amorphous InGaZnO4, O atom (neighbours Ga at 1.88 Å (which has 4 O), Zn at 1.96 Å (4 O), In at 2.11 Å (5 O), In at 2.19 Å (5 O); 3.05 Å from the defect) at an O vacancy holding one H (charge +1; as H on metal; the missing O was bonded to 1 In, 1 Ga and 1 Zn; nearest metals Zn at 1.9 Å, Ga at 2.0 Å, In at 2.2 Å, Ga at 2.6 Å and Ga at 2.9 Å)
functional: LAK ΔSCF on r²SCAN geometries
remark: not checked against measurements; a learned potential made the glass; without the cell's charged background, about 0.2 eV higher per unit of positive charge
core-electron binding energy shift ΔCEBE of O 1s from the O mean in the defect-free film: -0.01 eV

CH₃-terminated α-cristobalite SiO₂(101) (4.9 Si-CH₃/nm²), O atom (in O3; bonded to O, and to C of the surface) of reacted O3 (turned into CH3O3 (with CH3 from the slab, on Si)), coverage 0.61 per nm²
functional: PBEsol ΔSCF on r²SCAN+rVV10 geometries
remark: not checked against measurements; other products may be lower; less sure, as electrons probably drifted into a level that the hole pulls down
ΔE_B(O 1s) relative to O-bound O in O₃ gas: -2.74 eV

amorphous HfO2 with 6.7 OH per nm², O atom (bonded to C and Si; O-C 1.42 Å, O-Si 1.64 Å) of intact adsorbed Si(OEt)4, coverage 0.84 per nm²
functional: PBEsol ΔSCF on r²SCAN+rVV10 geometries
remark: not checked against measurements; one small patch, and a learned potential made the glass; a bond of the surface opens
ΔE_B(O 1s) relative to O bound to C and Si in gaseous Si(OC₂H₅)₄: -0.83 eV

amorphous Al2O3 on amorphous InGaZnO4, O atom (bonded to 3 Al at 1.77 to 1.80 Å; 2.7 Å from the defect's centre; 1.5 Å into the amorphous Al2O3 from the interface) at an O vacancy with added N (charge +1; 0.1 Å into the amorphous InGaZnO4 from the interface) in a stack
functional: PBEsol ΔSCF on HSE06 geometries
remark: atoms' shifts narrowly missed their lab check; one small model of the interface; includes a wider rearrangement of the stack; the band offset between the layers probably has the wrong sign
O 1s core-level shift with respect to the mean binding energy in the interior of a-InGaZnO₄ without the defect: 1.72 eV
initial-state (IS) core-level shift ΔE_IS of O 1s, with the mean binding energy inside the defect-free amorphous InGaZnO₄ taken as zero: 0.33 eV
O 1s binding energy shift arising from final-state effects, relative to the average line inside the amorphous InGaZnO₄ in the absence of the defect: 1.39 eV

Si(100)-p(2×2) (clean, buckled dimers), O atom (bonded to C; O-C 1.15 Å; one of 2 alike) of intact adsorbed Co(CO)3(NO), coverage 0.85 per nm²
functional: r²SCAN ΔSCF on r²SCAN+rVV10 geometries
remark: not checked against measurements; less sure, as electrons probably drifted into a level that the hole pulls down
O 1s core-level shift with respect to C-bound O in gaseous Co(CO)₃(NO): -2.21 eV
O 1s core-level shift minus its initial-state part, relative to O bonded to C in gas-phase Co(CO)₃(NO): -2.14 eV

sapphire (Al₂O₃), V_O-Hᵢ associate, charge +1, atom: O with 4 Al at 1.87 to 1.96 Å, 2.5 Å from the defect
functional: r²SCAN ΔSCF
remark: such values missed their lab check; the H fills the vacancy
O 1s core-level binding energy shift from the defect-free crystal: 0.59 eV
O 1s initial-state CLS vs. defect-free bulk: 0.71 eV
final-state contribution to the O 1s core-level shift relative to the perfect crystal: -0.12 eV

SiO2 on Si(001) (model 2), O atom (bonded to 2 Si at 1.64 to 1.66 Å with an angle of 137°; 2.9 Å from the defect's centre; 1.2 Å into the amorphous SiO2 from the interface) at a regular Si-Si bond with added NH (charge 0; 1.4 Å into the Si from the interface) in a stack
functional: HSE06 ΔSCF
remark: atoms' shifts narrowly missed their lab check; one small model of the interface
defect-induced shift in the O 1s binding energy of the same atom: 0.13 eV